Simulation summary

GeSi₂As₃ (space group C2/m) by r²SCAN+rVV10 → C46 17.7 GPa